Calculated properties

Calculations on polar o-ZrO2 with 6.25% of the cations replaced by Si ((111) thin film under -1% epitaxial strain, equal biaxial, one Zr30Si2O64 SQS supercell, single-domain, Cartesian 1 along the longest lattice vector of the polar cell, 3 along +P with fluorite as the zero of polarization) with PBEsol (remark: not checked against measurements) yield an elastic stiffness constant C44 of 70 GPa, an elastic stiffness constant C55 of 34 GPa and an elastic stiffness constant C66 of 89 GPa. With LDA, we obtain for polar orthorhombic (Pca21) ZrO2 with Ge on 6.25% of the cation sites ((111) film at 0% biaxial strain, one quasi-random Zr30Ge2O64 cell, single domain, axis 1 the long one and 3 along the polarization as counted from fluorite) (remark: not checked against measurements) an elastic stiffness constant C44 of 81 GPa, an elastic stiffness constant C55 of 76 GPa and an elastic stiffness constant C66 of 113 GPa. With r²SCAN, we obtain for ZrO2 in the polar orthorhombic Pca2_1 phase (film orientation (111), biaxial strain -3%, domain state: single, tensor axes: 1 = long axis, 3 = P direction from the fluorite reference) (remark: not checked against measurements) an elastic stiffness constant C44 of 90 GPa, an elastic stiffness constant C55 of 96 GPa and an elastic stiffness constant C66 of 135 GPa. With PBEsol, we obtain for antimony-doped Hf0.5Zr0.5O2 in the polar Pca2_1 phase, Sb on 18.8% of cation sites with compensating V_O on 4.69% of O sites (stress-free, one Hf13Zr13Sb6O61 SQS, monodomain, 1 = long axis, 3 = polarization direction with fluorite as the nonpolar reference) (remark: not checked against measurements) an elastic stiffness constant C44 of 72 GPa, an elastic stiffness constant C55 of 55 GPa and an elastic stiffness constant C66 of 91 GPa. Calculations on polar orthorhombic (space group No. 29) HfO2 co-substituted with La (6.25% of cation sites) and Y (6.25% of cation sites) plus compensating O-site vacancies (3.12% of O sites) (stress-free, one Hf28La2Y2O62 SQS, monodomain, 1 = long axis, 3 = polarization direction with fluorite as the nonpolar reference) with HSE06 (remark: not checked against measurements) yield an elastic stiffness constant C44 of 68 GPa, an elastic stiffness constant C55 of 62 GPa and an elastic stiffness constant C66 of 88 GPa. With r²SCAN, we obtain for polar orthorhombic (Pca21) ZrO2 with V on 12.5% of the cation sites and compensating vacancies on 3.12% of the cation sites (stress-free, one quasi-random Zr27V4O64 cell, single domain, axis 1 the long one and 3 along the polarization as counted from fluorite) (remark: not checked against measurements) an elastic stiffness constant C44 of 64 GPa, an elastic stiffness constant C55 of 45 GPa and an elastic stiffness constant C66 of 71 GPa. Calculations on polar o-HfO2 with 6.25% of the cations replaced by Ti ((001) thin film under -1% epitaxial strain, equal biaxial, one Hf30Ti2O64 SQS supercell, single-domain, Cartesian 1 along the longest lattice vector of the polar cell, 3 along +P with fluorite as the zero of polarization) with PBEsol (remark: not checked against measurements) yield an elastic stiffness constant C44 of 90 GPa, an elastic stiffness constant C55 of 94 GPa and an elastic stiffness constant C66 of 141 GPa. With HSE06, we obtain for polar orthorhombic (Pca21) ZrO2 with Mo on 6.25% of the cation sites and compensating vacancies on 3.12% of the cation sites (stress-free, one quasi-random Zr29Mo2O64 cell, single domain, axis 1 the long one and 3 along the polarization as counted from fluorite) (remark: not checked against measurements) an elastic stiffness constant C44 of 71 GPa, an elastic stiffness constant C55 of 59 GPa and an elastic stiffness constant C66 of 94 GPa. Calculations on polar orthorhombic (Pca21) Hf0.5Zr0.5O2 with Si on 6.25% of the cation sites and uncompensated vacancies on 3.12% of the O sites (stress-free, one quasi-random Hf15Zr15Si2O62 cell, single domain, axis 1 the long one and 3 along the polarization as counted from fluorite) with LDA (remark: not checked against measurements) yield an elastic stiffness constant C44 of 74 GPa, an elastic stiffness constant C55 of 49 GPa and an elastic stiffness constant C66 of 94 GPa. With r²SCAN, we obtain for lutetium-doped ZrO2 in the polar Pca2_1 phase, Lu on 12.5% of cation sites with compensating V_O on 3.12% of O sites (stress-free, one Zr28Lu4O62 SQS, monodomain, 1 = long axis, 3 = polarization direction with fluorite as the nonpolar reference) (remark: not checked against measurements) an elastic stiffness constant C44 of 56 GPa, an elastic stiffness constant C55 of 59 GPa and an elastic stiffness constant C66 of 94 GPa. Calculations on oxygen-deficient ferroelectric o-phase ZrO2 (Pca2_1), uncompensated, O-site vacancy fraction 3.12% (Zr32O62 supercell, +2% biaxial strain in the (001) film plane, monodomain, long axis in direction 1 and fluorite-referenced polarization in direction 3) with LDA (remark: not checked against measurements) yield an elastic stiffness constant C44 of 83 GPa, an elastic stiffness constant C55 of 84 GPa and an elastic stiffness constant C66 of 114 GPa. Calculations on polar orthorhombic (Pca21) HfO2 with Ba on 3.12% of the cation sites and compensating vacancies on 1.56% of the O sites ((111) film at -1% biaxial strain, one quasi-random Hf31BaO63 cell, single domain, axis 1 the long one and 3 along the polarization as counted from fluorite) with PBEsol (remark: not checked against measurements) yield an elastic stiffness constant C44 of 90 GPa, an elastic stiffness constant C55 of 90 GPa and an elastic stiffness constant C66 of 124 GPa.